Computed values

cubic HfGe in Fm3̄m, No. 225 by PET-OMAD-S (machine-learned potential) -> E_f -0.7 eV atom⁻¹
tetragonal Zn₂AuZr in P4/mmm, No. 123 by HSE -> E_f -0.3 eV atom⁻¹
tetragonal Rb₂SCl₄IBr in I4mm, No. 107 by HSE -> E_f -0.9 eV atom⁻¹
tetragonal Al₆IrAgNi₂Pt₂ in I4mm, No. 107 by GGA-PBEsol -> E_f -0.7 eV atom⁻¹
triclinic CdRbPBr₃Cl₃ in P1, No. 1 by GGA-PBEsol -> E_f -1.0 eV atom⁻¹
orthorhombic Pd₂Nb in Immm, No. 71 by PET-OMAD-S (machine-learned potential) -> E_f -0.5 eV atom⁻¹
trigonal K₂CsCl₃ in P3̄m1, No. 164 by GGA-PBEsol -> E_f -2.0 eV atom⁻¹
cubic Co₄RhZr in F4̄3m, No. 216 by MACE-MPA-0 (machine-learned potential) -> E_f -0.3 eV atom⁻¹
cubic AlCuPt₂ in Fm3̄m, No. 225 by GGA-PBEsol -> E_f -0.7 eV atom⁻¹
monoclinic HfMn₂GeN₄ in Cm, No. 8 by HSE (remark: not the ground state) -> E_f -0.4 eV atom⁻¹
Nb2Ag in I4/mcm by GGA-PBEsol -> E_f 0.4 eV atom⁻¹
SrH2SnO2BrCl in Cm by MACE-MPA-0 (machine-learned potential) -> E_f -1.7 eV atom⁻¹
rhombohedral SrCs₂S₂O₈ in R3̄m, No. 166 by LDA -> E_f -2.4 eV atom⁻¹
tetragonal Li₂CsTeCl in I4mm, No. 107 by PET-OMAD-S (machine-learned potential) -> E_f -1.4 eV atom⁻¹
Fr2Se3 in Cmc21 by rMS-RPBEl -> E_f -0.8 eV atom⁻¹
orthorhombic ordered In₀.₈Al₀.₂P₀.₂As₀.₈ in Imm2, No. 44 by PET-OMAD-S (machine-learned potential) -> E_f -0.2 eV atom⁻¹
In2Al2N3P in Cm by HSE -> E_f -0.5 eV atom⁻¹
orthorhombic RbCsGeBrCl₃ in Imm2, No. 44 by HSE -> E_f -1.5 eV atom⁻¹
trigonal ZrIn₂Cl₆ in P3̄m1, No. 164 by LDA (remark: doubtful: it includes the strain energy of another functional's geometry) -> E_f -1.5 eV atom⁻¹
monoclinic TlCsSe in C2/m, No. 12 by r²SCAN -> E_f -0.9 eV atom⁻¹
rhombohedral VSc₃O₆ in R3, No. 146 by BLYP (remark: doubtful: it includes the strain energy of another functional's geometry) -> E_f -3.4 eV atom⁻¹
tetragonal ScYSb in P4/nmm, No. 129 by LDA -> E_f -1.0 eV atom⁻¹
Zr6AuSn in Pm-3 by LDA -> E_f -0.5 eV atom⁻¹
rhombohedral MoTaCN in R3m, No. 160 by r²SCAN+SOC -> E_f -0.5 eV atom⁻¹